Simulation summary

Ca₄N₂S (Cmcm, No. 63)
functional: DFT (r2SCAN)
shear elastic modulus: 41 GPa
modulus of elasticity: 104 GPa

Ca₃ZnNi₄S₈O₃₂ (C2/m, No. 12)
functional: r2SCAN+U
shear elastic modulus: 40 GPa
modulus of elasticity: 102 GPa

NdHoZr₂O₇ (neodymium holmium zirconium oxide) (Imma, No. 74)
functional: DFT (r2SCAN)
shear elastic modulus: 96 GPa
modulus of elasticity: 245 GPa

Y₁₆VMo₁₅O₄₈ (yttrium vanadium molybdenum oxide) (P1̄, No. 2)
functional: r2SCAN+U
shear elastic modulus: 68 GPa
modulus of elasticity: 183 GPa

Gd₂SbO₂ (I4/mmm, No. 139)
functional: DFT (r2SCAN)
shear elastic modulus: 36 GPa
modulus of elasticity: 94 GPa

Mg₄Te₃Se (Pm3̄m, No. 221)
functional: DFT (r2SCAN)
shear elastic modulus: 36 GPa
modulus of elasticity: 88 GPa

VMnP₂ (vanadium manganese phosphide) (Pmc2₁, No. 26), no spin
functional: DFT (r2SCAN)
shear elastic modulus: 141 GPa
modulus of elasticity: 340 GPa

Ta₃Ga₂N (tantalum gallium nitride) (P4₁32, No. 213)
functional: r2SCAN+rVV10
shear elastic modulus: 117 GPa
modulus of elasticity: 301 GPa

K2S (P63/mmc)
functional: r2SCAN+rVV10
shear elastic modulus: 11 GPa
modulus of elasticity: 29 GPa

Rh2GaAl (Fm-3m)
functional: DFT (r2SCAN)
shear elastic modulus: 98 GPa
modulus of elasticity: 256 GPa

Hf-Zn compound Hf₃Zn₁₁ (Immm, No. 71)
functional: DFT (r2SCAN)
shear elastic modulus: 57 GPa
modulus of elasticity: 147 GPa

V₃AsN (Cmcm, No. 63)
functional: DFT (PBEsol)
shear elastic modulus: 81 GPa
modulus of elasticity: 217 GPa

Pd-Ag compound Pd₂Ag (I4/mmm, No. 139)
functional: DFT (r2SCAN)
shear elastic modulus: 51 GPa
modulus of elasticity: 139 GPa

La-Au-Sn compound La₂Au₆Sn (P3̄m1, No. 164)
functional: DFT (r2SCAN)
shear elastic modulus: 17 GPa
modulus of elasticity: 47 GPa

La₅C₂I₉ (P1̄, No. 2)
functional: r2SCAN+rVV10
shear elastic modulus: 13 GPa
modulus of elasticity: 32 GPa

V₂AuC (vanadium gold carbide) (P6₃/mmc, No. 194)
functional: DFT (r2SCAN)
shear elastic modulus: 96 GPa
modulus of elasticity: 249 GPa